Relaxed structures from a DFT study of these cases:
- W on Zn's site with added H near the interface of amorphous Al2O3 on amorphous InGaZn4O7
- W on Zn's site near the interface of amorphous Al2O3 on amorphous InGaZn4O7

They can include metastable forms and reference structures, such as a clean host or a free molecule. Learned potentials proposed many of the starting structures, and made any amorphous part.

A periodic cell (Al52Ga11HIn11O155WZn43, charge +5), relaxed in r2SCAN:
274
Lattice="11 0 0 0 11 0 0 0 25.5228" pbc="T T T"
O 2.168 0.32 0.038
Al 3.592 1.371 0.068
Zn 3.595 4.348 0.063
Zn 0.525 1.31 0.171
O 5.529 3.865 0.188
Zn 2.366 6.868 0.225
O 8.572 7.768 0.231
Al 10.712 4.587 0.421
Zn 5.084 8.647 0.434
Ga 6.626 0.498 0.534
Zn 10.537 7.883 0.457
O 7.004 9.734 0.642
In 7.56 5.838 0.671
O 3.19 8.79 0.779
Zn 8.595 2.316 1.388
O 3.006 5.581 1.437
O 6.016 7.208 1.475
O 3.859 1.944 1.731
O 10.389 1.547 1.821
O 7.737 3.975 2.043
O 6.839 1.369 2.137
O 0.817 7.586 2.109
O 10.856 4.464 2.215
In 7.712 8.443 2.182
In 5.69 3.202 2.274
Zn 4.465 6.497 2.375
Zn 1.383 5.723 2.553
O 8.681 6.577 2.625
Zn 2.319 8.83 2.573
Zn 10.574 10.851 2.699
O 1.603 10.647 2.943
Ga 2.985 0.924 2.996
O 9.483 9.299 3.091
Zn 0.309 2.723 3.162
O 4.864 4.876 3.35
Zn 10.413 7.583 3.452
In 8.938 4.74 3.587
O 3.769 7.882 3.604
Zn 6.267 0.626 3.841
O 6.936 9.558 3.766
O 4.344 10.962 3.78
O 2.082 2.286 3.994
O 5.423 2.497 4.378
O 1.955 5.428 4.426
Zn 5.155 9.02 4.352
O 10.246 0.172 4.725
O 10.186 3.336 4.742
In 3.445 3.803 4.655
Ga 8.622 10.01 4.713
Zn 5.742 5.74 4.845
O 0.99 8.362 4.8
Zn 1.035 10.31 4.877
O 9.909 6.366 5.077
Zn 2.665 7.225 5.073
O 7.563 4.859 5.242
O 7.623 0.487 5.374
Zn 4.12 0.48 5.648
In 0.384 4.814 5.706
O 6.474 7.306 5.653
Zn 9.34 1.589 5.834
Ga 8.166 6.596 5.912
O 4.641 4.655 6.114
O 2.282 0.049 6.17
In 6.383 3.192 6.189
O 8.968 8.811 6.186
O 4.907 9.697 6.161
Zn 1.349 1.696 6.308
In 10.902 7.947 6.492
O 1.858 3.524 6.56
Zn 6.422 10.888 6.809
O 3.267 7.592 6.867
O 5.186 1.481 6.967
O 8.167 2.434 7.248
Zn 5.336 8.074 7.172
O 10.768 1.281 7.337
O 0.561 6.132 7.373
Zn 2.853 9.491 7.356
O 8.665 6.628 7.721
Zn 4.559 5.046 7.999
O 0.845 9.027 7.974
O 6.238 4.055 8.223
Zn 2.23 6.784 8.265
In 8.451 8.83 8.303
O 6.626 9.671 8.274
Zn 9.768 2.536 8.431
Ga 1.78 3.691 8.428
Zn 4.079 1.171 8.538
Zn 0.288 10.817 8.46
O 5.517 6.731 8.606
Zn 10.119 5.542 8.726
Zn 7.174 5.671 8.751
Zn 6.947 2.383 8.863
O 3.809 10.255 8.889
O 0.033 3.868 8.963
O 2.539 2.176 9.081
O 2.916 5.008 9.096
O 9.554 10.238 9.476
H 10.784 7.697 9.681
O 5.627 1.321 9.823
O 2.642 7.572 10.002
Zn 5.704 10.152 9.958
O 8.667 2.155 10.1
O 8.548 5.173 10.08
O 8.137 7.8 10.099
O 1.178 0.011 10.22
O 10.75 6.883 10.22
Zn 4.737 7.246 10.241
Ga 8.607 0.362 10.665
In 2.843 9.664 10.666
In 2.069 1.751 11.069
Zn 3.274 4.855 11.108
Zn 10.842 9.939 11.143
Ga 1.367 7.124 11.236
O 6.534 3.643 11.325
Ga 8.377 3.637 11.306
O 4.787 8.892 11.254
O 7.135 10.543 11.261
Ga 5.353 2.21 11.382
W 8.685 6.772 11.447
O 3.732 3.082 11.725
O 3.41 0.321 11.839
O 4.571 6.08 11.839
O 1.125 8.776 11.954
O 9.712 0.11 12.157
O 0.56 2.671 12.195
O 1.715 5.654 12.238
O 9.373 5.087 12.333
O 7.153 6.557 12.252
O 9.506 7.964 12.526
Zn 5.965 5.029 12.579
Zn 0.224 4.535 12.743
O 8.511 2.503 12.928
Zn 4.84 7.808 12.938
Ga 10.173 1.667 13.001
Zn 7.221 9.856 12.957
O 5.641 1.387 13.102
Al 4.06 0.49 13.434
Zn 0.041 8.49 13.704
Zn 4.262 3.201 13.94
O 3.127 7.627 13.866
O 6.374 8.474 13.99
Ga 7.083 2.174 14.103
Al 2.227 6.14 14.149
O 6.189 3.862 14.161
O 3.164 1.633 14.317
Zn 1.566 2.608 14.342
O 2.823 4.458 14.317
Zn 8.938 5.179 14.374
O 0.512 6.753 14.39
O 4.229 10.051 14.43
O 0.062 1.366 14.513
O 10.485 4.085 14.516
O 1.227 9.709 14.721
O 7.137 10.751 14.744
Al 2.852 8.997 14.948
O 7.353 5.964 15.009
Al 7.421 7.693 15.246
Al 5.695 9.863 15.441
Al 0.371 0.025 15.564
O 9.079 8.07 15.613
O 7.805 1.954 15.833
Al 6.122 4.762 15.815
Al 8.162 0.246 16.086
O 4.666 3.225 16.081
O 4.669 5.753 16.062
O 2.153 6.086 16.111
O 9.744 10.522 16.064
Al 10.884 3.944 16.204
Al 3.2 4.434 16.186
Al 0.506 6.765 16.171
O 1.575 3.33 16.274
O 6.362 8.544 16.471
O 3.225 8.546 16.595
O 5.322 0.124 16.77
O 10.341 5.588 16.767
O 1.049 0.573 16.998
O 7.489 4.347 16.974
Al 9.754 8.969 16.967
Al 4.86 1.854 17.147
O 0.413 8.293 17.067
O 9.867 3.078 17.265
Al 3.625 6.53 17.427
Al 1.679 2.039 17.537
Al 8.008 2.691 17.534
Al 8.756 5.439 17.638
O 7.729 10.98 17.788
Al 2.003 8.742 17.876
O 3.33 1.605 17.991
O 3.263 4.739 17.964
O 7.952 6.925 17.954
Al 6.435 7.722 18.043
O 6.221 2.409 18.221
Al 6.089 10.63 18.334
O 5.113 6.685 18.527
O 2.481 7.239 18.628
O 9.493 9.449 18.67
O 1.127 2.982 18.909
O 2.239 10.097 18.931
O 8.846 1.924 19.027
Al 10.255 3.097 19.131
O 5.924 9.046 19.102
O 9.165 4.625 19.196
Al 8.978 0.161 19.293
Al 3.282 0.473 19.376
Al 2.586 4.231 19.499
O 5.05 0.366 19.575
Al 5.758 3.12 19.779
Al 9.918 8.451 20.043
O 3.968 3.124 20.136
O 6.505 4.759 20.085
O 1.162 5.294 20.069
Al 5.204 5.982 20.145
O 0.661 8.371 20.15
O 10.635 0.265 20.293
Al 2.01 6.985 20.337
Al 8.198 5.433 20.423
O 8.969 7.051 20.416
Al 1.131 10.135 20.472
Al 4.985 8.71 20.635
O 7.71 10.878 20.57
O 3.585 5.601 20.657
O 2.324 0.511 20.853
O 10.568 3.041 20.952
O 3.256 8.384 20.996
Al 6.109 0.465 21.148
O 5.843 7.237 21.214
O 5.962 2.219 21.271
Al 0.645 4.346 21.447
O 9.476 9.16 21.63
Al 10.752 1.438 21.707
O 5.279 9.997 21.746
Al 4.221 2.706 21.915
O 2.253 3.75 22.084
O 1.82 6.63 22.147
O 8.487 5.527 22.166
Al 8.968 7.34 22.217
Al 8.417 10.494 22.228
O 0.916 10.07 22.388
O 9.226 1.145 22.536
Al 2.324 0.355 22.633
Al 3.3 5.378 22.553
O 3.972 1.155 22.759
Al 2.921 8.111 22.763
O 4.732 4.158 22.852
O 6.815 0.366 22.983
O 1.033 1.639 23.013
O 10.873 4.736 23.024
O 7.6 7.94 23.075
O 4.181 6.897 23.185
Al 5.938 7.273 23.153
O 10.411 7.48 23.266
Al 10.608 9.302 23.42
O 7.594 3.405 23.462
Al 9.053 4.529 23.458
O 3.216 9.874 23.53
Al 5.012 10.552 23.464
Al 7.899 1.677 23.572
Al 0.798 6.36 23.668
Al 1.62 3.301 23.818
O 8.95 9.953 23.897
Al 6.062 4.238 24.032
O 2.305 5.131 24.13
O 1.876 7.895 24.219
O 5.739 8.905 24.159
O 6.497 5.914 24.265
Al 7.705 8.902 24.613
O 3.033 2.736 24.728
O 5.021 0.424 25.133
O 0.267 9.557 25.135
Al 2.093 9.573 25.055
O 0.425 3.173 25.192
O 9.104 4.727 25.216
O 8.008 1.441 25.288
O 0.36 6.141 25.451

A periodic cell (Al52Ga11HIn11O155WZn43, charge +5), relaxed in r2SCAN:
274
Lattice="11 0 0 0 11 0 0 0 25.5228" pbc="T T T"
Al 3.603 1.39 0.048
Zn 3.563 4.365 0.062
Zn 0.529 1.334 0.16
O 5.506 3.878 0.195
O 8.574 7.774 0.236
Zn 2.3 6.913 0.301
Al 10.688 4.592 0.381
Ga 6.643 0.509 0.544
Zn 10.529 7.888 0.464
Zn 5.09 8.647 0.464
In 7.577 5.843 0.695
O 7.021 9.746 0.652
O 3.194 8.819 0.791
Zn 8.601 2.334 1.404
O 2.993 5.584 1.441
O 6.024 7.211 1.491
O 3.834 1.962 1.714
O 10.397 1.554 1.81
O 6.85 1.385 2.142
O 7.74 3.992 2.054
O 0.837 7.58 2.098
O 10.836 4.46 2.179
In 7.724 8.45 2.194
In 5.686 3.209 2.278
Zn 4.463 6.492 2.375
Zn 1.359 5.696 2.559
O 8.698 6.585 2.62
Zn 2.324 8.845 2.589
Zn 10.567 10.866 2.706
O 1.598 10.663 2.918
Ga 2.986 0.932 2.989
O 9.494 9.303 3.103
Zn 0.3 2.747 3.154
O 4.862 4.877 3.353
Zn 10.436 7.591 3.465
In 8.935 4.76 3.616
O 3.77 7.883 3.594
O 4.359 10.955 3.73
Zn 6.287 0.621 3.842
O 6.945 9.568 3.769
O 2.074 2.296 3.988
Zn 5.164 9.011 4.348
O 5.424 2.489 4.368
O 1.93 5.423 4.428
O 10.249 0.176 4.741
O 10.201 3.354 4.745
In 3.433 3.816 4.657
Ga 8.626 10.006 4.736
O 0.989 8.366 4.777
Zn 5.756 5.734 4.852
Zn 1.046 10.314 4.868
O 9.906 6.375 5.085
Zn 2.661 7.212 5.053
O 7.569 4.88 5.273
O 7.622 0.477 5.397
Zn 4.153 0.513 5.592
O 6.474 7.324 5.625
In 0.369 4.836 5.754
Zn 9.339 1.584 5.864
Ga 8.178 6.652 5.931
O 2.313 0.109 6.091
O 4.644 4.648 6.1
O 4.889 9.7 6.145
Zn 1.326 1.728 6.193
In 6.385 3.177 6.193
O 8.957 8.788 6.201
In 10.921 8.017 6.509
O 1.862 3.537 6.571
O 3.281 7.569 6.834
Zn 6.411 10.871 6.836
O 5.181 1.473 6.939
Zn 5.342 8.066 7.154
O 10.807 1.339 7.339
O 8.174 2.448 7.252
Zn 2.896 9.512 7.254
O 0.535 6.2 7.38
O 8.628 6.654 7.767
O 0.939 9.177 7.857
Zn 4.525 5.003 7.983
O 6.198 4.015 8.216
Zn 2.236 6.769 8.223
O 6.635 9.609 8.264
Zn 9.765 2.56 8.449
Ga 1.757 3.619 8.448
In 8.463 8.768 8.389
Zn 4.053 1.176 8.505
Zn 0.359 10.898 8.465
O 5.499 6.691 8.562
Zn 7.148 5.619 8.709
Zn 10.164 5.639 8.81
O 3.822 10.237 8.818
Zn 6.975 2.392 8.897
O 0.018 3.91 8.93
O 2.883 4.979 9.07
O 2.545 2.158 9.176
O 9.543 10.255 9.463
O 5.644 1.265 9.713
Zn 5.688 10.135 9.919
O 2.546 7.528 9.975
O 8.705 2.099 10.11
O 8.458 5.109 10.056
Zn 4.688 7.189 10.172
O 8.082 7.883 10.285
O 1.252 10.99 10.275
O 10.534 6.721 10.434
In 2.856 9.614 10.566
Ga 8.575 0.319 10.711
Zn 10.837 9.865 10.987
Zn 3.186 4.823 11.051
Ga 1.186 7.07 11.124
In 2.184 1.686 11.215
O 4.745 8.822 11.176
O 6.549 3.389 11.326
Ga 8.389 3.563 11.332
O 7.01 10.687 11.335
Ga 5.338 1.951 11.369
W 8.725 6.651 11.404
O 3.795 0.32 11.654
O 3.833 3.1 11.709
O 4.494 6.033 11.767
O 1.061 8.725 11.911
O 0.475 2.533 12.066
O 7.195 6.208 12.2
O 9.721 10.951 12.156
Zn 5.834 4.838 12.325
O 9.402 4.901 12.289
O 1.659 5.668 12.258
Zn 0.227 4.381 12.499
O 8.508 2.377 12.924
O 9.432 7.557 12.873
Zn 4.735 7.704 12.859
Ga 10.157 1.532 12.958
Zn 6.944 9.839 12.968
O 5.634 1.401 13.274
Al 4.077 0.466 13.39
Zn 0.019 8.517 13.578
O 6.345 8.201 13.708
O 2.819 1.568 13.756
Zn 4.17 3.128 13.844
H 7.201 6.313 13.901
O 3.033 7.62 13.864
Ga 7.094 2.334 14.096
Al 2.145 6.102 14.103
O 6.176 3.966 14.172
Zn 1.444 2.707 14.349
O 2.814 4.461 14.316
Zn 9.586 5.868 14.263
O 4.158 10.068 14.435
O 10.754 4.258 14.474
O 0.475 6.848 14.549
O 10.92 1.462 14.569
O 1.096 9.784 14.592
O 7.49 6.227 14.845
Al 2.678 9.067 14.772
O 7.317 10.094 14.918
Al 7.343 8.223 15.202
Al 0.329 0.091 15.533
Al 6.329 4.979 15.66
O 7.669 1.787 15.801
O 4.335 2.861 15.883
Al 4.888 9.631 16.037
Al 8.099 0.089 16.091
Al 3.217 4.293 16.144
O 8.861 8.002 16.099
O 9.771 10.534 16.131
Al 10.88 3.954 16.171
O 4.749 5.547 16.156
O 2.27 6.105 16.156
O 1.556 3.307 16.301
Al 0.644 6.773 16.331
O 6.061 8.35 16.504
O 3.249 8.958 16.475
O 7.607 4.4 16.779
O 10.396 5.617 16.809
O 1.196 0.526 16.906
O 5.249 0.073 16.97
O 0.519 8.367 17.082
Al 9.847 9.035 17.068
Al 4.818 1.837 17.175
O 9.848 3.061 17.195
Al 8.019 2.686 17.43
Al 3.66 6.256 17.548
Al 1.694 2.012 17.554
Al 8.795 5.455 17.639
O 7.741 10.909 17.825
Al 2.097 8.849 17.877
O 3.247 4.566 17.988
O 3.333 1.635 18.098
O 6.212 2.488 18.145
Al 6.384 7.63 18.106
O 7.78 6.652 18.422
O 2.554 7.284 18.54
Al 6.159 10.638 18.486
O 5.067 6.61 18.602
O 9.569 9.476 18.751
O 1.09 2.929 18.925
O 8.836 1.911 18.969
O 2.342 10.149 18.982
Al 10.229 3.09 19.124
O 5.899 9.012 19.116
O 9.175 4.599 19.161
Al 9.009 0.17 19.319
Al 3.347 0.536 19.475
Al 2.567 4.143 19.579
O 5.114 0.416 19.667
Al 5.8 3.101 19.778
O 1.17 5.324 20.008
O 6.499 4.721 20.088
O 0.776 8.431 20.14
Al 10.043 8.506 20.118
O 4.002 3.079 20.201
Al 8.169 5.598 20.248
Al 5.217 5.923 20.219
O 10.681 0.306 20.312
Al 2.063 6.996 20.307
O 9.243 7.039 20.458
Al 1.197 10.184 20.514
O 7.728 10.873 20.583
O 3.571 5.581 20.65
Al 5.02 8.68 20.677
O 2.366 0.538 20.921
O 10.54 3.08 20.949
O 3.302 8.358 20.994
Al 6.15 0.465 21.228
O 5.895 7.207 21.221
O 6.045 2.227 21.292
Al 0.569 4.444 21.416
Al 10.765 1.493 21.716
O 9.53 9.207 21.667
O 5.328 9.968 21.778
Al 4.349 2.673 21.95
O 2.166 3.817 22.032
O 8.375 5.579 22.077
O 1.814 6.652 22.128
Al 8.997 7.337 22.224
Al 8.449 10.51 22.264
O 0.954 10.078 22.423
O 9.241 1.169 22.542
Al 3.267 5.369 22.545
Al 2.346 0.369 22.697
O 4.035 1.139 22.782
Al 2.935 8.097 22.767
O 4.723 4.163 22.859
O 6.845 0.371 23.01
O 1.05 1.66 23.008
O 10.789 4.838 22.977
O 7.622 7.98 23.062
O 4.201 6.879 23.16
Al 5.967 7.266 23.167
O 10.414 7.51 23.298
Al 8.971 4.611 23.392
Al 10.623 9.322 23.444
O 7.566 3.426 23.456
O 3.25 9.855 23.531
Al 5.031 10.519 23.499
Al 7.918 1.711 23.584
Al 0.794 6.374 23.668
Al 1.627 3.312 23.782
O 8.971 9.978 23.932
Al 6.05 4.257 24.053
O 2.276 5.126 24.108
O 1.899 7.886 24.228
O 5.755 8.886 24.187
O 6.521 5.923 24.276
Al 7.721 8.913 24.625
O 3.048 2.752 24.69
O 5.033 0.42 25.15
O 0.418 3.19 25.147
Al 2.107 9.573 25.052
O 9.083 4.757 25.169
O 0.287 9.554 25.156
O 8.013 1.47 25.297
O 0.352 6.149 25.447
O 2.173 0.346 25.465

A periodic cell (Al52Ga11HIn11O155WZn43, charge +5), relaxed in r2SCAN:
274
Lattice="11 0 0 0 11 0 0 0 25.5228" pbc="T T T"
Al 3.637 1.329 0.02
O 2.208 0.286 0.055
O 5.549 3.896 0.149
Zn 3.598 4.323 0.052
Zn 2.457 6.802 0.12
Zn 0.559 1.284 0.153
O 8.57 7.731 0.245
Al 10.688 4.572 0.321
Zn 10.56 7.885 0.391
Zn 5.112 8.665 0.38
Ga 6.67 0.491 0.501
In 7.52 5.824 0.574
O 7.019 9.719 0.634
O 3.22 8.762 0.758
Zn 8.633 2.344 1.338
O 3.008 5.574 1.441
O 6.041 7.203 1.458
O 3.959 1.914 1.68
O 10.418 1.573 1.821
O 7.755 4.028 2
O 6.896 1.384 2.111
O 10.818 4.486 2.138
O 0.789 7.638 2.114
In 5.725 3.202 2.217
In 7.72 8.461 2.195
Zn 4.456 6.544 2.338
Zn 1.323 5.767 2.468
Zn 2.3 8.873 2.514
O 8.728 6.683 2.79
Zn 10.588 10.921 2.768
Ga 3.021 0.974 2.96
O 1.632 10.7 2.977
Zn 0.339 2.795 3.13
O 9.467 9.392 3.139
O 4.924 4.905 3.295
Zn 10.415 7.671 3.476
In 8.947 4.778 3.555
O 3.772 7.929 3.587
O 4.375 0.027 3.801
Zn 6.338 0.652 3.821
O 2.154 2.42 3.835
O 6.931 9.595 3.798
Zn 5.106 9.129 4.329
O 5.471 2.512 4.387
O 1.908 5.482 4.406
In 3.451 3.902 4.53
O 10.188 3.406 4.71
O 10.266 0.213 4.834
Zn 5.789 5.781 4.782
O 0.977 8.471 4.814
Ga 8.63 10.051 4.768
Zn 1.098 10.444 4.929
Zn 2.611 7.288 5.011
O 9.937 6.453 5.224
O 7.595 4.927 5.257
O 7.641 0.53 5.437
Zn 4.221 0.659 5.63
In 0.356 4.879 5.723
O 6.477 7.327 5.665
Zn 9.401 1.654 5.9
O 4.622 4.696 6.048
Ga 8.181 6.673 5.961
O 2.381 0.23 6.167
In 6.421 3.271 6.157
O 4.906 9.755 6.207
O 8.928 8.839 6.276
In 10.912 8.039 6.518
O 1.691 3.614 6.716
O 3.231 7.638 6.822
Zn 6.451 10.875 6.841
Zn 1.467 1.701 6.872
O 5.288 1.545 7.052
Zn 5.243 8.021 7.059
O 8.243 2.601 7.268
Zn 2.916 9.609 7.291
O 0.496 6.199 7.509
O 10.713 1.352 7.565
Zn 4.509 5.09 7.92
O 8.565 6.714 7.865
O 0.956 9.183 7.864
O 6.17 4.076 8.216
Zn 2.209 6.905 8.264
In 8.37 8.773 8.418
O 6.679 9.837 8.441
Ga 1.766 3.877 8.547
Zn 4.097 1.312 8.565
Zn 9.773 2.698 8.555
O 5.462 6.785 8.566
Zn 0.172 10.769 8.571
Zn 6.902 2.376 8.775
Zn 7.053 5.671 8.854
Zn 10.075 5.766 8.865
O 3.742 10.403 8.906
O 2.415 2.195 8.967
O 2.97 5.122 9.14
O 0.057 4.067 9.356
O 9.484 10.156 9.593
O 5.664 1.376 9.933
O 2.561 7.647 10.012
Zn 5.514 10.309 9.955
O 8.565 2.184 10.104
O 8.382 5.271 10.18
Zn 4.783 7.342 10.218
O 1.101 0.013 10.3
O 10.49 6.945 10.574
O 7.719 7.683 10.588
Ga 8.577 0.411 10.662
In 2.773 9.698 10.661
In 2.099 1.729 11.043
H 7.364 9.366 10.961
Zn 3.455 5.014 11.212
Ga 1.263 7.211 11.221
O 4.726 8.959 11.219
Ga 8.286 3.685 11.312
O 7.196 10.276 11.3
Ga 5.315 2.364 11.443
O 6.456 3.814 11.428
Zn 0.357 4.377 11.395
Zn 10.802 10.091 11.402
O 3.647 3.141 11.553
W 8.889 6.826 11.624
O 3.465 0.341 11.817
O 4.848 6.214 11.862
O 0.486 2.595 12.007
O 1.112 8.836 12.025
O 9.64 4.984 12.106
O 1.711 5.65 12.074
O 9.51 0.234 12.263
O 9.401 8.369 12.559
Zn 6.185 5.234 12.785
O 8.405 2.588 12.893
Zn 4.782 7.95 12.958
Zn 7.976 9.836 13.127
O 5.61 1.542 13.158
Ga 10.125 1.934 13.17
O 7.959 6.336 13.3
Al 4.079 0.472 13.444
Zn 0.109 8.511 13.741
O 3.012 7.505 13.821
O 6.433 8.444 13.986
Zn 4.295 3.173 14.133
Zn 9.745 5.27 14.056
Al 2.081 6.002 14.085
O 0.276 1.062 14.224
Ga 7.066 2.367 14.17
Zn 1.545 2.607 14.249
O 2.718 4.336 14.225
O 0.255 6.619 14.215
O 3.156 1.59 14.32
O 6.196 4.061 14.324
O 4.253 9.921 14.326
O 10.487 3.561 14.43
O 7.244 10.751 14.61
O 1.279 9.567 14.84
Al 7.533 7.424 14.95
Al 2.897 8.854 14.968
Al 5.832 9.816 15.258
Al 0.392 10.951 15.53
O 9.109 7.841 15.646
O 7.838 1.925 15.78
O 9.722 10.39 15.893
Al 8.178 0.223 16.023
O 4.328 5.645 15.974
O 1.833 5.944 15.966
O 4.611 3.195 16.143
Al 5.902 4.771 16.065
O 6.789 6.37 16.074
Al 0.239 6.675 16.075
Al 10.766 3.691 16.157
Al 2.982 4.372 16.177
O 1.496 3.202 16.267
O 5.356 0.132 16.545
O 10.082 5.38 16.46
O 3.199 8.345 16.6
O 6.523 8.889 16.62
Al 9.723 8.929 16.933
O 0.871 0.55 17.016
O 7.394 4.165 16.983
Al 4.849 1.752 17.14
O 0.329 8.152 17.051
O 9.825 2.852 17.289
Al 3.543 6.45 17.418
Al 1.628 1.953 17.577
Al 7.942 2.531 17.586
Al 8.6 5.306 17.559
O 7.759 0.057 17.734
Al 6.443 7.447 17.758
O 3.296 1.496 17.941
O 3.082 4.685 17.932
Al 1.927 8.613 17.867
Al 6.126 10.249 17.993
O 6.168 2.337 18.21
O 5.08 6.482 18.381
O 7.843 6.612 18.457
O 2.436 7.143 18.617
O 9.475 9.423 18.624
O 2.23 10.036 18.807
O 1.092 2.916 18.937
O 5.939 8.784 18.998
O 9.212 4.583 19.101
O 8.767 1.912 19.153
Al 10.204 3.05 19.159
O 5.129 0.125 19.323
Al 8.967 0.145 19.271
Al 3.363 0.312 19.266
Al 2.528 4.166 19.508
Al 5.759 3.092 19.74
O 6.49 4.694 20.036
Al 9.995 8.508 20.041
O 3.957 3.087 20.106
O 1.138 5.269 20.062
Al 5.207 5.917 20.067
O 0.73 8.396 20.077
O 10.684 0.243 20.246
Al 8.193 5.618 20.155
Al 2.021 6.931 20.327
O 9.289 7.017 20.444
Al 1.194 10.125 20.41
Al 5.033 8.639 20.541
O 3.582 5.566 20.621
O 7.763 10.755 20.551
O 2.462 0.404 20.784
Al 6.131 0.336 20.899
O 3.297 8.332 20.942
O 10.54 3.016 20.977
O 5.927 2.064 21.159
O 5.864 7.161 21.159
Al 0.583 4.354 21.435
O 9.55 9.177 21.647
Al 10.755 1.403 21.683
O 5.296 9.96 21.653
Al 4.27 2.614 21.852
O 8.401 5.535 22.016
O 2.195 3.759 22.063
O 1.827 6.622 22.129
Al 9.028 7.293 22.184
Al 8.408 10.447 22.235
O 0.974 10.035 22.338
O 9.241 1.092 22.516
Al 3.301 5.335 22.504
Al 2.368 0.296 22.573
Al 2.958 8.086 22.715
O 3.979 1.128 22.777
O 4.721 4.081 22.798
O 6.835 0.309 22.969
O 1.079 1.583 22.955
O 10.812 4.799 22.985
O 7.641 7.927 23.018
O 4.205 6.855 23.146
Al 5.972 7.238 23.064
Al 8.977 4.558 23.324
O 10.421 7.482 23.295
O 7.568 3.371 23.382
Al 10.624 9.305 23.366
Al 5.079 10.549 23.384
Al 7.902 1.648 23.52
O 3.267 9.839 23.496
Al 0.797 6.351 23.639
Al 1.648 3.242 23.773
O 8.967 9.926 23.911
Al 6.053 4.207 23.96
O 2.326 5.11 24.113
O 5.784 8.873 24.112
O 6.513 5.881 24.181
O 1.913 7.877 24.19
Al 7.72 8.864 24.582
O 3.034 2.711 24.737
Al 2.13 9.548 25.013
O 5.069 0.391 25.099
O 0.412 3.14 25.122
O 9.077 4.734 25.114
O 0.305 9.559 25.086
O 8.025 1.464 25.253
O 0.389 6.13 25.439
